ωB97M-V//ωB97X-D3(BJ) gives gaseous SbH2I (name: dihydridoiodoantimony) a change in the cation's energy on relaxing from the neutral's geometry of -0.14 eV and a change in the anion's energy on relaxing from the neutral's geometry of -0.98 eV.
RPBE ΔSCF on r2SCAN+rVV10 geometries predicts that a C atom (bonded to 2 H and 2 C; one of 2 alike) of intact adsorbed Ru(EtCp)2 on bare Mo(110) (coverage 0.89 per nm²) (remark: its lab check passed, but had no case like this; partly dissociated, with a bond stretched by over 18%) has a core-level C 1s binding energy (from the Fermi level, calibrated to one measured line) of 285.47 eV.
ωB97X-D3(BJ) predicts that the transition state of the gas-phase oxidative addition Rh(acac) + SiH2Cl2 → RhH(SiHCl2)(acac) (singlet path, step 2 of 2; acac: acetylacetonate) has a Si-H distance (bond that the reaction breaks) of 1.63 Å, a Si-H Mayer bond order (bond that the reaction breaks) of 0.57, a Rh-Si distance (bond that the reaction forms) of 2.22 Å, a Rh-Si Mayer bond order (bond that the reaction forms) of 0.85, a Rh-H distance (bond that the reaction forms) of 1.66 Å and a Rh-H Mayer bond order (bond that the reaction forms) of 0.40.
scalar-relativistic Hartree-Fock gives an isolated pair of neutral Y and Lu atoms (lowest electronic state found, relative to the separate atoms) (remark: not checked against measurements) an interaction energy (1.4 Å apart) of 44.16 eV, an interaction energy (1.5 Å apart) of 30.54 eV, an interaction energy (1.6 Å apart) of 21.32 eV, an interaction energy (1.8 Å apart) of 10.42 eV, an interaction energy (2 Å apart) of 5.258 eV and an interaction energy (2.2 Å apart) of 2.540 eV.
scalar-relativistic r2SCAN gives an isolated neutral Fe–Ta atom pair (head-on impact, CM-frame energies, lowest electronic state obtained) (remark: not checked against measurements; lacks spin-orbit coupling, which matters here) a distance of closest approach (at 1 eV) of 1.555 Å, a distance of closest approach (at 3 eV) of 1.501 Å, a distance of closest approach (at 10 eV) of 1.388 Å, a distance of closest approach (at 30 eV) of 1.236 Å and a distance of closest approach (at 100 eV) of 1.032 Å.
optB88-vdW//r2SCAN+rVV10 gives the reaction Mo(C6H6)2 → C12H11Mo* + H* (by C-H scission, on the surface's metal atoms) at a full inhibitor layer of aniline (bound by aniline → C6H6N* + ½ H2; 4.5 per nm²), less one molecule per cell, on bare TiN(100) (1.78 nm² cell) (remark: not checked against measurements; other bonds change too) an activation barrier (from the adsorbed state) of 1.16 eV.
PBEsol + non-self-consistent spin-orbit coupling on rescaled r2SCAN geometries gives an isolated [21̄1̄0] nanowire with a diameter of 1.58 nm, made of MoP [P6̄m2, #187] (44 atoms per unit cell, composition Mo₂₂P₂₂, T = 300 K, transport along the wire axis) (remark: not checked against measurements; functionals differ widely on its moments; the k-mesh may miscount a channel) a ballistic conductance (Fermi level shifted by -0.2 eV) of 9.69 G₀, a ballistic conductance (Fermi level shifted by -0.1 eV) of 9.77 G₀, a ballistic conductance (Fermi level shifted by +0.1 eV) of 12.0 G₀ and a ballistic conductance (Fermi level shifted by +0.2 eV) of 10.3 G₀.
HSE06 on r2SCAN geometries predicts that an O atom (bonded to 4 In at 2.13 to 2.39 Å) in amorphous In-Ga-Zn-O (In:Ga:Zn = 3:1:2) (pristine structure from quench run 1) (remark: such values missed their lab check; a learned potential made the glass) has a quadrupole coupling C_Q of ¹⁷O of -2.26 MHz.
scalar-relativistic Hartree-Fock predicts that an isolated neutral Y–Ag atom pair (spin treatment: unrestricted, state: lowest found) (remark: unlike r2SCAN's) has a net number of unpaired spins (0.3 Å apart) of 4, a net number of unpaired spins (0.5 Å apart) of 4, a net number of unpaired spins (0.7 Å apart) of 4, a net number of unpaired spins (2 Å apart) of 2, a net number of unpaired spins (2.2 Å apart) of 2 and a net number of unpaired spins (2.4 Å apart) of 2.
r2SCAN predicts that a Zn atom (neighbours O at 1.86 and 1.89 Å; nearest metal In at 3.01 Å; 1.89 Å from the defect) at an O vacancy (charge +1; the missing O was bonded to 1 In and 3 Zn; nearest metals Zn at 1.9 Å, Zn at 2.5 Å, In at 2.5 Å, Zn at 2.7 Å and Zn at 3.0 Å) in amorphous InZnO_x (In/Zn = 1/2) (remark: not checked against measurements; a learned potential made the glass; the isotropic part lacks core polarization; this form is never the stable one in HSE06) has an isotropic ⁶⁷Zn hyperfine coupling of 252 MHz, a principal ⁶⁷Zn hyperfine value (smallest in size) of 242 MHz, a principal ⁶⁷Zn hyperfine value (middle in size) of 248 MHz and a principal ⁶⁷Zn hyperfine value (largest in size) of 267 MHz.
r2SCAN gives tetragonal (P42/nmc) HfO2 with Ti on 6.25% of the cation sites (stress-free, one quasi-random Hf30Ti2O64 cell) (remark: not checked against measurements; the tetragonal cell is distorted, and is tetragonal only on average) a shortest edge of the pseudocubic cell of 5.057 Å, a middle edge of the pseudocubic cell of 5.058 Å and a longest edge of the pseudocubic cell of 5.211 Å.
HSE06 predicts that SrPdIn₂ [Cmcm, #63] (structure optimized with r2SCAN, axes chosen so that b > c > a) has a ballistic conductance per area (across the (001) plane) of 0.462 ×10¹⁵ S/m², a ballistic conductance per area (across the (100) plane) of 0.385 ×10¹⁵ S/m², a ballistic conductance per area (across the (010) plane) of 0.343 ×10¹⁵ S/m², a ballistic conductance per area (across the (110) plane) of 0.383 ×10¹⁵ S/m², a ballistic conductance per area (across the (101) plane) of 0.409 ×10¹⁵ S/m² and a ballistic conductance per area (across the (011) plane) of 0.442 ×10¹⁵ S/m².
PBE0-D3(BJ)/SMD//B3LYP-D4 gives the aqueous oxidation of the Ge-Si bond of Ge(GeH3)(SiH3)(OH)-SiH3 (a cluster model of SiGe) by peracetic acid (3 further explicit waters, etchant at 1 mol/L, multistep oxidation) (remark: this method missed its lab check; the change with temperature is unreliable; ωB97M-V's barriers for Ge and SiGe are far above those from measured etch rates) a log10 of the Eyring rate per bond in s⁻¹ (80 °C, 1 mol/L of etchant) of -0.4.
HSE06 predicts that interstitial Be in diamond cubic Si [Fd-3m] (net spin 1 μB at charge +1 and 0 μB at charge 0, in a metastable form at charge 0) (remark: such values missed their lab check) has an emission width at 0 K (electron capture at charge +1) of 0.07 eV and an emission width at 0 K (hole capture at charge 0) of 0.09 eV.
HSE06 gives Y_Al in α-Al₂O₃ [R3̄c, #167] (charge +1, spin 1/2, about C1 symmetry, nucleus: O with 4 Al at 1.84 to 1.98 Å, 2.71 Å from the atom with the most spin) an isotropic ¹⁷O hyperfine coupling a of -3.34 MHz, an axial ¹⁷O hyperfine coupling b (A∥ = a + 2b) of -5.28 MHz, a quadrupole coupling eQVzz/h of ¹⁷O of 2.24 MHz, a field-gradient asymmetry η of 0.57, a net spin on the atom (in its Voronoi cell) of 0.028 electrons and a net s spin on the atom (in its PAW sphere) of 0.001 electrons.
r2SCAN predicts that Co at the Σ17 (410)[001] symmetric tilt grain boundary in fcc Cu (most stable site, one solute atom per 0.79 nm²) has a shortest Co-Cu distance from the solute of 2.59 Å, a Bader charge of the Co solute of 0.32 e, a Hirshfeld magnetic moment of the Co solute of 1.99 μB and a Voronoi volume of the Co solute of 14.5 Å³.
CCSD(T)//ωB97X-D3(BJ) gives the formation of TaF₄ and CH₃F from TaF₅ and CH₃ via gas-phase abstraction (remark: the same calculation in ωB97M-V missed its lab check on activation energies; strong spin-orbit coupling is left out; its basis overbinds saddles with such heavy atoms, so the barrier is probably too low) an activation enthalpy at 298 K (from separated reactants, doublet path) of 168.3 kJ/mol.
rev-vdW-DF2//r2SCAN+rVV10 predicts that the reaction O-H* + SiMe3Cl → O-SiMe2Cl* + CH4 (first ligand exchange) on hydroxylated (101) surface of α-cristobalite SiO₂, 4.9 OH nm⁻², all single silanols (1.63 nm² simulation cell) (remark: r2SCAN+rVV10 missed its lab check on barriers; a lower path may exist; other bonds change too) has an activation barrier (from the adsorbed state) of 1.89 eV, a transition-state energy (relative to the separated reactants) of 1.40 eV, a reverse barrier (from the adsorbed products) of 2.91 eV and an overall barrier (largest rise from any state to a later one, desorption included) of 1.89 eV.
scalar-relativistic MP2 gives an isolated neutral B–Cs atom pair (state: lowest found, energy reference: free atoms) (remark: not checked against measurements) an interaction energy (0.6 Å apart) of 365.3 eV, an interaction energy (0.7 Å apart) of 225.8 eV, an interaction energy (0.8 Å apart) of 147.7 eV, an interaction energy (0.9 Å apart) of 99.96 eV, an interaction energy (1 Å apart) of 67.98 eV and an interaction energy (1.1 Å apart) of 45.80 eV.
optB88-vdW//r2SCAN+rVV10 gives an inhibitor layer of 3-hexyne (bound by hexyne + H* → C6H11*) on wurtzite CoO(0001) with 5.7 bridging OH per nm² (a model of cobalt's native oxide) (1.40 nm² cell) (remark: r2SCAN+rVV10 missed its lab check on layers' densities and losses; this layer may not form; this method nearly closes the oxide's gap) a saturation coverage (until sites run out or further molecules gain over 0.5 eV less than the first) of 2.8 molecules per nm².
rev-vdW-DF2 predicts that the reaction Ru(chd)(CO)2* → Ru(CO)2* + chd* on Ru(10-15) (chd: 1,3-cyclohexadiene) (remark: this method missed its lab check; the barrier may be far too high, as the path may not begin at the reactant's lowest pose) has an activation barrier from the adsorbed reactant of 0.89 eV.
B2GP-PLYP-D3(BJ)//ωB97X-D3(BJ) predicts that the gas-phase ion-pair formation e⁻ + SiCl2(NH2) → SiCl2⁺ + NH2⁻ + e⁻ (remark: not checked against measurements) has a thermochemical threshold energy at 0 K of 11.62 eV.
HSE06 on r2SCAN geometries predicts that a Ga atom (bonded to 4 O; 3.21 Å from the defect) at interstitial H (charge -1; as H on metal; nearest metals Zn at 1.7 Å, Zn at 1.7 Å, Zn at 2.4 Å, Zn at 2.5 Å and Zn at 3.0 Å) in amorphous InGaZnO4 (cooled at 270 K/ps) (remark: such values missed their lab check; a learned potential made the glass; usually not the lowest form at this charge) has a quadrupole coupling C_Q of ⁷¹Ga of 20.8 MHz.
PBEsol on r2SCAN geometries predicts that glide on (111) with slip vector 1/6[112̄] in BAs [F4̄3m, #216] (glide set) (remark: not checked against measurements) has a unstable stacking fault energy (relaxed only along the normal) of 2378 mJ/m² and a fault energy after the whole slip (relaxed only along the normal) of 30.2 mJ/m².
RPBE on rescaled r2SCAN geometries gives a freestanding (111) thin film (t = 1.24 nm) of NiSi₂ [Fm3̄m, #225] (conduction along [101̄] at 300 K, slab of 12 atomic layers cleaved to leave Si 0.78 Å above the underlying Ni plane on each face, ordered array of 8 O adatoms per nm² on the upper face) (remark: not checked against measurements) a ballistic conductance per width (Fermi level shifted by -0.2 eV) of 4.99 G₀/nm, a ballistic conductance per width (Fermi level shifted by -0.1 eV) of 6.35 G₀/nm, a ballistic conductance per width (Fermi level shifted by +0.1 eV) of 7.62 G₀/nm and a ballistic conductance per width (Fermi level shifted by +0.2 eV) of 7.29 G₀/nm.
ωB97M-V/SMD//B3LYP-D4 predicts that Si–N bond cleavage in the silicon nitride cluster model Si(NHSiH₃)₂(OH)-NHSiH₃ by HF with H₃PO₄ in aqueous solution (3 further explicit waters, etchant at 1 mol/L, its parts already together, a second alternative to the lowest path found, associative path) (remark: this method missed its lab check; ωB97M-V's Si-N barriers are far below those from measured etch rates) has a Gibbs energy barrier at 25 °C (largest rise from the reactants or any minimum reached first) of 47.4 kJ/mol.
B2GP-PLYP-D3(BJ)//ωB97X-D3(BJ) predicts that the neutral F loss channel in DEA to gaseous TiF₄(NH₃) leaving TiF₃(NH₃)⁻ as a loosely bound complex (remark: not checked against measurements; a ground state's spin is unsure) has a thermochemical threshold energy at 0 K of 5.39 eV.
ωB97M-V//ωB97X-D3(BJ) gives the gas-phase dissociation Ge(CH2tBu)Cl3⁻ → GeCl3⁻ + CH2tBu (remark: not checked against measurements) a dissociation energy at 0 K of 0.67 eV.
TASK on r2SCAN+rVV10 geometries gives a wurtzite Al₀.₆₇Sc₀.₃₃N(0001) thin-film capacitor with its top and bottom Al(111) electrodes shorted together (8 cation planes thick, ordered alloy with zigzag chains of the rarer cation, fcc Al strained to fit the film, abrupt single-domain model, with 2/3 N added for each outermost cation at its top interface, polarized toward the top interface) (remark: the same calculation in HSE06 missed its lab check; an electrode reconstructed) an electron barrier (interface that the polarization points away from) of 1.24 eV, an electron barrier (interface that the polarization points toward) of 1.30 eV, a hole barrier (interface that the polarization points away from) of 2.76 eV and a hole barrier (interface that the polarization points toward) of 2.70 eV.
r2SCAN + Landauer transport predicts that Al substituting for Rh at the asymmetric 52.2° grain boundary (3 -4 0)/(2 -11 10) (Σ75) in CsCl-type RhAl (lowest arrangement found, 1.5 antisite atoms per nm²) (remark: this method missed its lab check on pure metals' clean boundaries; includes any change in the boundary's own structure; a lower structure may exist; may not be converged) has a specific resistance added to the clean boundary's of -1.36 fΩ m².
PBEsol gives perovskite CaTiO3 with 2 Al for Ti and 1 O vacancy in 8 formula units (lowest arrangement found, stress-free, space group P1, pseudocubic axes a ≤ b ≤ c, single domain at 0 K and fixed strain) (remark: the same calculation in r2SCAN+rVV10 missed its lab check; a very soft mode makes the permittivity uncertain along one axis; the cell is polar, so this may be a frozen ferroelectric's response; r2SCAN+rVV10 overestimates undoped CaTiO3's permittivity) a lowest principal static permittivity of 63.4, a middle principal static permittivity of 82.1 and a highest principal static permittivity of 224.
LDA on r2SCAN+rVV10 geometries predicts that a suspended 6-cation-layer-thick membrane cut parallel to the (101) plane of polar orthorhombic HfO₂ (Pmn2_1) (positive termination with F⁻ attached, negative termination with O substituted by F, 1 of each per 26 Å² in-plane cell, indices in the 3.4 × 5.1 × 3.8 Å basis) (remark: not checked against measurements; includes the effect of the field from its faces' net charge; it may have no barrier to the lower form; rough, as the bare film leaves this phase; only metastable) has an energy change from the bare film (per pair of charges put on the faces, taking up HF and giving off H2O, negative if favorable) of -0.943 eV.